transition-state theory on r²SCAN+rVV10 (no better than guessing on published processes) gives the initial uptake of tetrakis(dimethylamido)hafnium after the inhibitor trimethoxy(propyl)silane (100 Pa; a full layer wherever it stays) on bare W(110) versus methylated amorphous SiO2 (SiOCH model) with 2.8 Si-CH3 per nm² and 1.4 OH per nm² (partial pressure of the precursor: 10 Pa) (remark: this method missed its lab check on sticking probabilities; first steps on ideal surfaces, not a film's selectivity; one patch of a glass that a learned potential made; the slab may have a lower form; this approach missed its lab check on selectivity) a log10(R_W(110)/R_SiOCH) for uptake at 150 °C of -15.6.